| crystal | symmetry | theory | remark | highest Γ-point phonon frequency [1/cm] |
|---|---|---|---|---|
| AgNiPt4 | P4/mmm, #123 | PBEsol | without LO-TO splitting | 249 |
| Fe4CoGa2 | R-3m | r2SCAN | doubtful; without LO-TO splitting | 286 |
| Zn4HgTe5 | Imm2, #44 | Stillinger-Weber (force field) | without LO-TO splitting | 275 |
| MgCa4Sr | P4/mmm, #123 | PBEsol | without LO-TO splitting | 196 |